Calculated properties

AuC2CuV4 [P-6m2, #187] by DFT (r2SCAN) => bulk resistivity times mean free path along the axis where the product is largest 11.8 ×10⁻¹⁶ Ω m²
CuLa2Mg4Pd [Amm2, #38] by DFT (r2SCAN) => bulk resistivity times mean free path along the axis where the product is largest 34.8 ×10⁻¹⁶ Ω m²
Co7Hf3Ni2 [R-3m, #166] by DFT (r2SCAN) => bulk resistivity times mean free path along the axis where the product is largest 23.9 ×10⁻¹⁶ Ω m², current spin polarization 32 %
AgCuScSe3 [Cmcm, #63] by r²SCAN+rVV10 => bulk resistivity times mean free path along the axis where the product is largest 112 ×10⁻¹⁶ Ω m²
Pd5Zn [R32, #155] by DFT (r2SCAN) => bulk resistivity times mean free path along the axis where the product is largest 10.6 ×10⁻¹⁶ Ω m²
CTe2V2 [R-3m, #166] by r²SCAN+rVV10 => bulk resistivity times mean free path along the axis where the product is largest 359 ×10⁻¹⁶ Ω m²
Pd8SnSb2 [Cm] by DFT (r2SCAN) => bulk resistivity times mean free path along the axis where the product is largest 24.5 ×10⁻¹⁶ Ω m²
Ba2Pt4GaSb3 [P-4m2] by DFT (r2SCAN) => bulk resistivity times mean free path along the axis where the product is largest 34.1 ×10⁻¹⁶ Ω m²
Ag2CuMg5 [Pbam, #55] by DFT (r2SCAN) => bulk resistivity times mean free path along the axis where the product is largest 13.5 ×10⁻¹⁶ Ω m²
Ga2ScZr [Amm2, #38] by DFT (r2SCAN) => bulk resistivity times mean free path along the axis where the product is largest 32.8 ×10⁻¹⁶ Ω m²
TiMnRh4Zn2 [P4/mmm] by DFT (r2SCAN) => bulk resistivity times mean free path along the axis where the product is largest 22.1 ×10⁻¹⁶ Ω m²
Cu5Ga3 [Cmmm, #65] by DFT (r2SCAN) => bulk resistivity times mean free path along the axis where the product is largest 9.01 ×10⁻¹⁶ Ω m²
FeIrRuV [Pmmm, #47] by DFT (r2SCAN) => bulk resistivity times mean free path along the axis where the product is largest 14.1 ×10⁻¹⁶ Ω m²
BaGaMg2 [Cmcm, #63] by DFT (r2SCAN) => bulk resistivity times mean free path along the axis where the product is largest 29.5 ×10⁻¹⁶ Ω m²
ordered NbW1.5Mo1.5 [Immm, #71] by DFT (r2SCAN) => bulk resistivity times mean free path along the axis where the product is largest 10.1 ×10⁻¹⁶ Ω m²
MgSn6Sr [Amm2, #38] by DFT (r2SCAN) => bulk resistivity times mean free path along the axis where the product is largest 26.4 ×10⁻¹⁶ Ω m²
Sr2Pt3GeSi4 [P-4m2] by DFT (r2SCAN) => bulk resistivity times mean free path along the axis where the product is largest 50.5 ×10⁻¹⁶ Ω m²
AlBa2Mg16 [R3m, #160] by DFT (r2SCAN) => bulk resistivity times mean free path along the axis where the product is largest 29.5 ×10⁻¹⁶ Ω m²
NbCoGa [P-62m] by DFT (r2SCAN) => bulk resistivity times mean free path along the axis where the product is largest 348 ×10⁻¹⁶ Ω m², current spin polarization 27 %
Au4CuZn7 [P-1, #2] by DFT (r2SCAN) => bulk resistivity times mean free path along the axis where the product is largest 15.5 ×10⁻¹⁶ Ω m²
NiSnZr4 [P4/mcc, #124] by DFT (r2SCAN) => bulk resistivity times mean free path along the axis where the product is largest 24.9 ×10⁻¹⁶ Ω m², current spin polarization 8 %
Pd8ZnSi2 [C2/m] by DFT (r2SCAN) => bulk resistivity times mean free path along the axis where the product is largest 13.8 ×10⁻¹⁶ Ω m²
V2Mo13 [P-1] by DFT (r2SCAN) => bulk resistivity times mean free path along the axis where the product is largest 9.28 ×10⁻¹⁶ Ω m²
CaPt2SnSb [P21/m] by DFT (r2SCAN) => bulk resistivity times mean free path along the axis where the product is largest 23.7 ×10⁻¹⁶ Ω m²
Al2MnNi2Pt2Ti [P-4m2, #115] by DFT (r2SCAN) => bulk resistivity times mean free path along the axis where the product is largest 24.5 ×10⁻¹⁶ Ω m², current spin polarization -3 %
Al3FeMn2 [P4/mmm, #123] by DFT (r2SCAN) => bulk resistivity times mean free path along the axis where the product is largest 14.6 ×10⁻¹⁶ Ω m², current spin polarization -10 %
AuCu2La [Cmcm, #63] by DFT (r2SCAN) => bulk resistivity times mean free path along the axis where the product is largest 22.1 ×10⁻¹⁶ Ω m²
HfIr6Zn5 [Cmmm] by DFT (r2SCAN) => bulk resistivity times mean free path along the axis where the product is largest 12.0 ×10⁻¹⁶ Ω m²
AgCaMgY [P4mm, #99] by DFT (r2SCAN) => bulk resistivity times mean free path along the axis where the product is largest 20.9 ×10⁻¹⁶ Ω m²
Zr3In3Al2 [P-62m] by DFT (r2SCAN) => bulk resistivity times mean free path along the axis where the product is largest 78.0 ×10⁻¹⁶ Ω m²
CrMn2Fe [P4/mmm] by DFT (r2SCAN) => bulk resistivity times mean free path along the axis where the product is largest 18.0 ×10⁻¹⁶ Ω m², current spin polarization 94 %
La4Sb3Te [I4/mmm, #139] by r²SCAN+rVV10 => bulk resistivity times mean free path along the axis where the product is largest 39.0 ×10⁻¹⁶ Ω m²